First-principles data

At the PBEsol with a finer k-mesh on r2SCAN+rVV10 geometries level, a zero-bias junction of w-Al0.67Sc0.33N(0001) with Ti-terminated TiN(111) on both sides (8 cation planes thick, ordered alloy with zigzag chains of the rarer cation, rock-salt TiN strained to fit the film, abrupt single-domain model, with Nb in place of the metal of the electrode's first plane at its top interface) (remark: not checked against measurements; the electrode is strained by up to 5.6%) shows an up-polarity energy with respect to down polarity of -0.28 J m⁻².